Relaxed structures from a DFT study of one H2 molecule on free-standing graphene with a four-atom hole (one C and its three neighbours)

They can include metastable forms, forms that only their symmetry keeps from distorting, and reference structures, such as a clean host or a free molecule. Many lattices were held, and may come from another functional. Learned potentials proposed many of the starting structures, and made any amorphous part.

A sheet (68 C and 2 H atoms, net moment 1 μB), relaxed in r2SCAN+rVV10:
70
Lattice="14.7365 0 0 -7.3683 12.7622 0 0 0 14" pbc="T T F"
C 2.085 1.205 5.73
C 12.65 1.206 5.73
C 4.806 1.392 5.731
C 7.37 1.416 5.731
C 9.932 1.392 5.731
C 3.498 2.019 5.731
C 11.241 2.02 5.731
C -0.869 2.081 5.73
C 0.869 2.079 5.73
C 6.094 2.11 5.731
C 8.644 2.111 5.731
C -1.163 3.493 5.73
C 1.166 3.496 5.73
C 3.609 3.466 5.731
C 6.121 3.534 5.731
C 8.618 3.534 5.731
C 11.13 3.467 5.731
C -2.406 4.205 5.731
C 2.409 4.204 5.73
C 4.875 4.223 5.731
C 9.863 4.223 5.731
C 0.003 4.284 5.73
C 7.37 4.255 5.731
C -2.445 5.649 5.731
C 0.002 5.678 5.731
C 2.448 5.65 5.73
C 4.911 5.674 5.731
C 7.37 5.697 5.731
C 9.828 5.674 5.731
C -3.68 6.383 5.731
C -1.23 6.38 5.731
C 1.235 6.38 5.731
C 3.684 6.383 5.731
C 6.151 6.431 5.731
C 8.589 6.432 5.731
C -3.697 7.819 5.731
C -1.23 7.795 5.731
C 1.235 7.797 5.731
C 3.7 7.819 5.731
C 6.172 7.906 5.731
C 8.567 7.906 5.731
C -2.457 8.505 5.731
C 0.003 8.508 5.731
C 2.462 8.505 5.731
C -4.929 8.576 5.731
C 4.933 8.576 5.731
C 7.37 8.725 5.731
C -2.447 9.922 5.731
C 0.004 9.932 5.731
C 2.453 9.924 5.731
C -4.921 10.007 5.731
C 4.925 10.007 5.73
C 7.368 10.356 5.73
C -3.655 10.62 5.731
C -1.224 10.64 5.731
C 1.23 10.64 5.731
C 3.661 10.62 5.731
C -5.996 10.976 5.731
C 6.004 10.972 5.73
C -3.757 12.023 5.731
C 3.763 12.025 5.731
C -1.25 12.056 5.731
C 1.255 12.057 5.731
C -5.134 12.469 5.731
C 5.133 12.477 5.731
C -2.522 12.745 5.731
C 2.525 12.746 5.731
C 0.002 12.76 5.731
H 14.409 0.114 8.27
H -6.998 12.62 8.26

A sheet (68 C and 2 H atoms, net moment 1 μB), relaxed in r2SCAN+rVV10:
70
Lattice="14.7365 0 0 -7.3683 12.7622 0 0 0 14" pbc="T T F"
C 2.082 1.203 0.004
C 12.647 1.204 0.004
C 4.803 1.39 0.005
C 7.367 1.414 0.005
C 9.929 1.39 0.005
C 3.495 2.017 0.004
C 11.238 2.018 0.005
C -0.872 2.079 0.005
C 0.866 2.077 0.004
C 6.091 2.108 0.004
C 8.641 2.109 0.004
C -1.166 3.491 0.005
C 1.163 3.494 0.004
C 3.606 3.464 0.004
C 6.118 3.532 0.004
C 8.615 3.532 0.004
C 11.127 3.465 0.005
C -2.409 4.203 0.005
C 2.406 4.202 0.004
C 4.873 4.221 0.004
C 9.86 4.221 0.005
C 0 4.282 0.005
C 7.367 4.253 0.004
C -2.448 5.647 0.005
C 2.445 5.648 0.005
C -0.001 5.676 0.005
C 4.908 5.672 0.004
C 7.367 5.695 0.004
C 9.825 5.672 0.005
C -3.683 6.381 0.005
C -1.233 6.378 0.006
C 1.232 6.378 0.005
C 3.681 6.381 0.005
C 6.147 6.429 0.004
C 8.586 6.43 0.005
C -3.7 7.817 0.006
C -1.233 7.793 0.006
C 1.232 7.795 0.005
C 3.697 7.817 0.005
C 6.169 7.904 0.004
C 8.564 7.904 0.005
C -2.46 8.503 0.006
C 0 8.506 0.006
C 2.459 8.503 0.005
C -4.932 8.574 0.005
C 4.93 8.574 0.004
C 7.367 8.723 0.005
C -2.45 9.92 0.006
C 0.001 9.93 0.006
C 2.45 9.922 0.005
C -4.924 10.005 0.006
C 4.922 10.005 0.005
C 7.365 10.354 0.004
C -3.658 10.618 0.006
C -1.227 10.638 0.006
C 1.226 10.638 0.005
C 3.658 10.618 0.005
C -5.999 10.973 0.005
C 6 10.97 0.004
C -3.76 12.021 0.006
C 3.76 12.023 0.005
C -1.253 12.054 0.005
C 1.252 12.055 0.005
C -5.136 12.468 0.005
C 5.13 12.475 0.005
C -2.525 12.743 0.005
C 2.522 12.744 0.005
C -0.001 12.758 0.005
H -7.075 12.488 2.518
H 14.524 0.267 2.57

A sheet (68 C and 2 H atoms, net moment 1 μB), relaxed in r2SCAN+rVV10:
70
Lattice="14.7365 0 0 -7.3683 12.7622 0 0 0 14" pbc="T T F"
H 0.032 0.381 11.393
H 7.311 12.411 11.488
C 2.085 1.205 13.996
C 12.65 1.206 13.996
C 4.806 1.392 13.996
C 7.369 1.416 13.996
C 9.932 1.392 13.996
C 3.498 2.019 13.996
C 11.241 2.02 13.996
C -0.87 2.081 13.995
C 0.868 2.079 13.995
C 6.093 2.11 13.996
C 8.644 2.111 13.996
C -1.163 3.493 13.995
C 1.165 3.497 13.995
C 3.608 3.466 13.996
C 6.12 3.534 13.996
C 8.618 3.534 13.996
C 11.13 3.467 13.996
C -2.407 4.205 13.995
C 2.409 4.205 13.995
C 4.875 4.223 13.996
C 9.863 4.223 13.996
C 0.003 4.284 13.995
C 7.369 4.255 13.996
C -2.445 5.65 13.995
C 0.001 5.678 13.995
C 2.448 5.65 13.995
C 4.911 5.674 13.996
C 7.369 5.697 13.996
C 9.828 5.674 13.996
C -3.68 6.383 13.995
C -1.231 6.38 13.995
C 1.235 6.38 13.995
C 3.684 6.383 13.996
C 6.15 6.431 13.996
C 8.589 6.432 13.996
C -3.697 7.819 13.995
C -1.23 7.796 13.995
C 1.234 7.797 13.995
C 3.7 7.819 13.996
C 6.172 7.906 13.996
C 8.567 7.906 13.996
C -2.457 8.505 13.995
C 0.003 8.508 13.995
C 2.462 8.505 13.995
C -4.929 8.576 13.995
C 4.932 8.576 13.996
C 7.37 8.725 13.996
C -2.448 9.923 13.995
C 0.003 9.932 13.995
C 2.453 9.924 13.996
C -4.922 10.007 13.995
C 4.924 10.007 13.996
C 7.368 10.356 13.996
C -3.656 10.62 13.995
C -1.225 10.64 13.995
C 1.229 10.64 13.996
C 3.661 10.62 13.996
C -5.996 10.975 13.996
C 6.003 10.973 13.996
C -3.758 12.023 13.996
C 3.762 12.025 13.996
C -1.251 12.057 13.996
C 1.254 12.057 13.996
C -5.133 12.47 13.996
C 5.132 12.477 13.996
C -2.523 12.745 13.996
C 2.524 12.746 13.996
C 0.002 12.76 13.996
